Ga2AlNAs2 in Cm, No. 8 | DFT-r2SCAN | lattice parameter a 12.37 angstrom | lattice parameter b 3.740 angstrom | c 5.199 angstrom | ρ 5.018 g/cc | average nearest-neighbour interatomic distance 2.111 angstrom | average Al nearest-neighbor distance 1.878 angstrom
CsScHgBr6 in P312, No. 149, at 1 gigapascals | GW (G0W0 from r2SCAN) | calculated energy gap 4.1 eV
ZrTe2S6 in C2/m, No. 12, (001) plane strained biaxially by -2% | r2SCAN+D3(BJ) | E_strain 4.770 meV atom⁻¹ | half-trace of the in-plane stress tensor (compression negative) -1.638 GPa
AgAlSiSe4 in I-4, No. 82, uniaxially strained by +1% along [001] | DFT-PBEsol | lowest zone-center optical phonon frequency (negative if imaginary) 51.99 cm-1 | relative permittivity εr (electronic contribution, averaged over directions) 7.587 | orientationally averaged refractive index in the long-wavelength limit 2.755 | signed birefringence (nε − nω) -0.027
ZrTa3Si2Ge2Te4 in Fmm2, No. 42 | HSE06+D3(BJ) | E_f -0.6 eV atom⁻¹
Mg4InGaAs2N8 in Pm, No. 6 | DFT-r2SCAN | me* 0.22 m_0
SrRuIrS6 in P312, No. 149 | optB88-vdW (remark: doubtful: it relaxed to a cell whose proportions differ from the given one's by over 8%) | atomic volume 21 Å³ per atom
2H-Si0.5Ge0.5, at 1.5 gigapascals | DFT-r2SCAN | lattice parameter a 3.881 angstrom | c 6.415 angstrom | ρ 3.997 g/cc | average nearest-neighbour interatomic distance 2.382 angstrom | shortest Si–neighbor distance in the first coordination shell 2.382 angstrom | longest Si–neighbour distance in the first coordination sphere 2.399 angstrom
Sr2NbO4 in I4/mmm, No. 139, at 5 gigapascals | DFT-PBEsol (remark: without LO-TO splitting) | ω_max(Γ) 684 cm-1
GaTaO4 in Cmmm | WC | direction-averaged hole mass mh (harmonic mean) 1.734 m_0
HfZrV2Ge2 in I4mm, No. 107 | DFT-HSE06 | lowest zone-center optical phonon frequency (negative if imaginary) 117.4 cm-1
MgHg6Se6Te in R3m, No. 160 | DFT-r2SCAN | ρ 7.222 g/cc | average nearest-neighbour interatomic distance 2.666 angstrom | lattice parameter a 4.403 angstrom | c 75.15 angstrom | average Hg-site bond length (4 nearest neighbors) 2.692 angstrom
wurtzite gallium(III) arsenide in P63mc, No. 186, (11-20) plane strained biaxially by -1% | SCAN0 | calculated Eg^dir 2.159 eV; vs measured: unstrained GaAs (sphalerite, F-43m): band gap 1.42 eV (298 K)
WPtHg in P4/nmm, No. 129, using the WPtAg cell parameters | WC | density of states N(E) averaged over approximately EF ± 0.2 eV 0.484 states/eV per atom
Y3AlO in Pm-3m | r2SCAN+rVV10 | atomic volume 21 Å³ per atom
β-Si3N4 in P63/m, +1% biaxial strain in the (0001) plane | DFT-r2SCAN | lattice parameter a 7.682 angstrom | c 2.895 angstrom | ρ 3.149 g/cc | average nearest-neighbour interatomic distance 1.741 angstrom | shortest N–neighbor distance in the first coordination shell 1.741 angstrom | longest N–neighbour distance in the first coordination sphere 1.747 angstrom; vs measured: unstrained Si3N4 (P63/m): density 3.25 g/cm³ (ceramic, 298 K, hot-pressed commercial grade, NC 132); unstrained Si3N4 (β (hP14), P63/m): a = 7.608, c = 2.911 Å
TaNb2Au6 in R-3m, No. 166, at 8 gigapascals | OFR2 | atomic volume 16 Å³ per atom
Mg2TiSe4 in Fd-3m, No. 227, at 1.5 gigapascals | PET-OMAD-S (machine-learned potential) (remark: without LO-TO splitting) | ω_max(Γ) 334 cm-1
VSnS2Se2 in P-3m1, +2% biaxial strain in the (0001) plane | rVV10 | lattice parameter a 3.691 angstrom | c 11.60 angstrom | ρ 4.752 g/cc | average nearest-neighbour interatomic distance 2.595 angstrom | shortest S–neighbor distance in the first coordination shell 2.612 angstrom | longest S–neighbour distance in the first coordination sphere 2.612 angstrom
Zr2Te3SeCl4 in Cm | DFT-HSE06 | atomic volume 32 Å³ per atom
SrZn2AlSi in Imm2 | optB86b-vdW | E_f -0.4 eV atom⁻¹
TaTiW6 in Cmmm, No. 65 | DFT-PBEsol | calculated energy gap 0.0 eV
Zr2Ti3VO2 in Imm2, No. 44 | DFT-HSE06 (remark: without LO-TO splitting) | ω_max(Γ) 539 cm-1
ordered In0.2Ga0.8N in I-4, No. 82 | DFT-PBEsol | E_f -0.4 eV atom⁻¹